Simulation summary

According to DD-PBE0 on HSE06 geometries, a vacancy of O next to interstitial H in monoclinic ZrO2 (P21/c) (charge -2, spin 1/2, on the O site with 4 Zr at a mean 2.21 Å, about C1 symmetry, nucleus: Zr with 1 H at 1.98 Å and 6 O at 2.12 to 2.31 Å, 3.28 Å from the atom with the most spin) (remark: not checked against measurements) has a quadrupole coupling eQVzz/h of ⁹¹Zr of -15.3 MHz.

At the ωB97M-V//ωB97X-D3(BJ) level, the gas-phase dissociation Ru(acac)3⁺ → Ru(acac)2 + acac⁺ (rearranged) (acac: acetylacetonato) (remark: not checked against measurements) shows a dissociation energy at 0 K of 4.78 eV.

According to r2SCAN+rVV10, La,Al-codoped polar orthorhombic (Pca2_1) HfO$_{2}$ with La on 6.25% and Al on 6.25% of the cation sites and compensating vacancies on 3.12% of the O sites (zero stress, single Hf$_{28}$La$_{2}$Al$_{2}$O$_{62}$ SQS cell, homogeneous polarization switching with polar and spacer layers interchanged) (remark: this method missed its lab check; the polar phase is strongly distorted; includes an atom's hop to another site; real films switch at far lower fields) has an intrinsic coercive field from the path's steepest slope (forward) of 8.5 MV/cm and an intrinsic coercive field from the path's steepest slope (backward) of 7.1 MV/cm.

At the HSE06 level, Zn/Hf co-substituted wurtzite Al$_{0.75}$Sc$_{0.25}$N with cation-site fractions of 8.33% Zn and 8.33% Hf (fully relaxed, single Al$_{28}$Sc$_{12}$Hf$_{4}$Zn$_{4}$N$_{48}$ SQS, single domain) (remark: the same calculation in r2SCAN+rVV10 missed its lab check) shows a piezoelectric constant d33 of 24.0 pm/V, a piezoelectric constant d31 of -8.7 pm/V, a piezoelectric constant d15 of -2.7 pm/V and a piezoelectric constant d33,f of a clamped film (along c) of 12.70 pm/V.

At the LDA level, boron-doped zinc blende AlN, 6.25 at.% on the cation sublattice (cell and ions relaxed to zero stress, single Al$_{45}$B$_{3}$N$_{48}$ SQS cell) (remark: not checked against measurements) shows an energy relative to the wurtzite phase of 42.9 meV per formula unit.

According to r2SCAN+rVV10, perovskite-phase SrTiO$_{3}$ with La occupying 1 of the Sr sites and Ga occupying 1 of the Ti sites in 8 formula units (one special quasirandom structure, stress-free, space group P1, pseudo-cubic axes ordered a ≤ b ≤ c) (remark: not checked against measurements; functionals disagree on how polar it is; its symmetry isn't settled; omits the quantum motion that keeps real SrTiO3 non-polar; includes local shifts around the defects) has a mean polar displacement of Ti along a of 0.004 Å, a mean polar displacement of Ti along b of 0.014 Å and a mean polar displacement of Ti along c of 0.014 Å.

At the r²SCAN level, an O atom (bonded to 4 Zn; 2.87 Å from the defect) at an O vacancy holding two H (charge 0; as two H on metals; the missing O was bonded to 2 Ga and 2 Zn; nearest metals Ga at 1.9 Å, Zn at 2.3 Å, Zn at 2.7 Å, Zn at 3.0 Å and Ga at 3.0 Å) in a-GaZnO (Ga:Zn = 1:1) (remark: not checked against measurements; a learned potential made the glass; with the core hole its sign may differ) shows an initial-state O 1s binding-energy shift (relative to its element's mean in the defect-free film) of 0.14 eV and an initial-state O 1s binding-energy shift (relative to the same atom without the defect) of 0.02 eV.

According to PBEsol + Landauer transport, the Σ33 (714)[11-2] symmetric tilt grain boundary in bcc Nb (remark: the same calculation in r2SCAN missed its lab check) has a specific resistance of 0.576 fΩ m², a mean electron reflection probability of 52.3 % and a Landauer conductance per area of 0.9093 ×10¹⁵ S/m².

At the PBE0-D3(BJ)//ωB97X-D3(BJ) level, the gas-phase dissociation SiEt(OMe) → Si(OMe) + C2H5 (remark: not checked against measurements) shows a bond dissociation energy at 0 K of 2.83 eV.

At the r²SCAN level, S substituting for Sc at the Σ5 (310)[001] symmetric tilt grain boundary in L12 Al3Sc (0.95 solute atoms per nm²) shows a shortest S-Al distance of 2.37 Å, a shortest S-Sc distance of 2.58 Å and an expansion normal to the boundary, relative to the clean one of 0.06 Å.

According to detailed balance with unit sticking on RPBE//rev-vdW-DF2, H$_{2}$O adsorbed on the W(110) surface (remark: the same calculation in rev-vdW-DF2 missed its lab check on binding energies) has a log10 of the desorption rate constant in s⁻¹ (200 °C) of 12.4, a log10 of the desorption rate constant in s⁻¹ (300 °C) of 12.8 and a log10 of the desorption rate constant in s⁻¹ (400 °C) of 13.1.

At the PBE0-D3(BJ) on r2SCAN+rVV10 geometries level, the reaction Mg-O + H2O → Mg-OH + H-O of one molecule with one Mg-O bond in amorphous MgSiO3 (at one 1.99 Å bond picked as typical, with the attacked Mg bonded to 5 O, and the leaving O to 1 Si and 2 Mg at angles of 121° and 145° to the bond) (remark: not checked against measurements; a learned potential made the glass; other bonds change too; the search is unsure in glasses with a metal) shows an energy of the molecule beside the bond before it reacts (relative to the free gas and the empty glass) of -0.33 eV.

According to r2SCAN on HSE06 geometries, an oxygen divacancy in monoclinic ZrHfO$_{4}$ (Pc) (polar orthorhombic phase, Hf and Zr in alternate (001) planes, charge +1, spin 1/2, on the O site with 1 Hf and 2 Zr at a mean 2.11 Å and the O site with 2 Hf and 2 Zr at a mean 2.19 Å, about C1 symmetry, nucleus: Hf with 7 O at 2.04 to 2.26 Å, 6.5 Å from the atom with the most spin) (remark: the isotropic part lacks core polarization) has an isotropic ¹⁷⁷Hf hyperfine coupling a of 10.6 MHz and an axial ¹⁷⁷Hf hyperfine coupling b (A∥ = a + 2b) of 0.34 MHz.

According to ωB97M-V//ωB97X-D3(BJ), gaseous TiCl2(NH2)2 (name: diamidodichlorotitanium) has a N 2p share of the orbital emptied by vertical ionization of 72 %, a Cl 3p share of the orbital emptied by vertical ionization of 19 %, a Ti 3d share of the orbital emptied by vertical ionization of 8 % and a root-mean-square radius of the orbital emptied by vertical ionization of 1.7 Å.

According to RPBE + Boltzmann transport, cubic ReTi (Pm$\bar{3}$m) (remark: the same calculation in r2SCAN missed its lab check) has a phonon-limited resistivity at 295 K of 6.66 μΩ cm, a phonon-limited resistivity at 373 K of 8.62 μΩ cm and a phonon-limited resistivity at 673 K of 16.1 μΩ cm.

At the GGA-PBEsol level, Li2RhIn (F-43m) (r2SCAN structure) shows a product ρλ of resistivity and mean free path (constant mean free path) of 10.7 ×10⁻¹⁶ Ω m².

According to PBEsol (partly with r2SCAN force constants) + T-matrix and Boltzmann transport, Cr on C's site in 4H-SiC (P63mc) (4H polytype, quasi-cubic (k) C site, charge +1, 3 unpaired electrons, Cr relaxed off the site, like an interstitial beside a vacancy, no free-carrier scattering, 1e20 defects/cm³) (remark: the same calculation in r2SCAN missed its lab check on dopants that give free carriers; the defect's scattering is probably a little low; leaves out scattering by the defect's spin or reorientation; from a small supercell, whose images affect the defect strongly) has a mean phonon-defect scattering rate from the force-constant change alone (2 THz) of 0.84 ns⁻¹, a mean phonon-defect scattering rate from the force-constant change alone (3 THz) of 7.2 ns⁻¹, a mean phonon-defect scattering rate from the force-constant change alone (4 THz) of 77 ns⁻¹, a mean phonon-defect scattering rate from the force-constant change alone (6 THz) of 90 ns⁻¹, a mean phonon-defect scattering rate from the force-constant change alone (8 THz) of 170 ns⁻¹ and a mean phonon-defect scattering rate from the force-constant change alone (12 THz) of 160 ns⁻¹.

At the RPBE//rev-vdW-DF2 level, hydrogen transfer from adsorbed SiH$_{2}$I$_{2}$ to the Si-terminated HfSi(210) surface (b < c < a setting) to form adsorbed SiHI$_{2}$ (remark: not checked against measurements; an adsorbate has partly split) shows a reaction energy (each species adsorbed separately) of -0.27 eV.

According to ωB97M(2) with measured sublimation enthalpies and rev-vdW-DF2's formation energy of the solid, the reaction 2 TiI4(g) + SiCl4(g) + 4 H2(g) → TiSi(s) + TiCl4(g) + 8 HI(g) (remark: the same calculation in ωB97M-V missed its lab check) has a reaction enthalpy at 298 K of 5.61 eV.

At the r²SCAN level, an O vacancy in a stack of monoclinic HfO2(010) between Pt(111) electrodes (4.1 Å from the electrode's outer plane at interface 1, in the monoclinic HfO2, at a site bonded to 3 Hf, 9.4×10¹³ per cm²) (remark: one site in one model; the defect moves or rebonds away from this site; includes another atom's leaving its site; not checked against measurements) shows a formation energy at the electrode's Fermi level (against O2 molecules) of 2.70 eV, a scavenging energy to move this site's O into the electrode (negative if favourable) (between the electrode's inner atoms) of 3.79 eV and an energy to move this site's O to the nearer interface (negative if favourable) of 0.17 eV.

According to scalar-relativistic r2SCAN, an isolated pair of neutral Fe and Cu atoms (lowest electronic state found, positive if the Cu end is positive) has a dipole moment (0.6 Å apart) of -0.37 D, a dipole moment (0.7 Å apart) of -0.53 D, a dipole moment (0.8 Å apart) of -0.85 D, a dipole moment (0.9 Å apart) of -1.13 D, a dipole moment (1 Å apart) of -0.60 D and a dipole moment (1.1 Å apart) of -0.14 D.

At the rev-vdW-DF2 level, the reaction Ru(cyclo[C(CH2CH3)CCHCHCH])(dmpd)* → Ru(dmpd)* + cyclo[C(CH2CH3)CCHCHCH]* on Ru(10-15) (dmpd: 2,4-dimethylpentadienyl) (remark: this method puts whole depositions too far uphill) shows a reaction energy (each species adsorbed separately) of -0.47 eV.

According to ωB97M(2)//PBE0-D3(BJ), the gas-phase reaction SiH2(NEt2)2 → SiH3(NEt2) + EtN=CHMe (remark: not checked against measurements) has a reaction enthalpy at 298 K of 142.1 kJ/mol.

According to transition-state theory on ωB97M-V//r2SCAN+rVV10, the reaction O-SiH(NMe2)2* + H2O → O-SiH(NMe2)(OH)* + HNMe2 (co-reactant's ligand exchange; following O-H* + SiH(NMe2)3 → O-SiH(NMe2)2* + HNMe2; the grafted Si is bonded to one O of the surface) on amorphous SiO$_{2}$ with a surface OH concentration of 4.1 per nm² (surface supercell of 1.45 nm²) (remark: r2SCAN+rVV10 missed its lab check on barriers; a higher saddle may lie on the way; one patch of a glass that a learned potential made) has a log10 of the rate constant of crossing the barrier in s⁻¹ (from the adsorbed state, 300 °C) of 9.6 and a log10 of the rate constant of crossing the barrier in s⁻¹ (from the adsorbed state, 400 °C) of 10.1.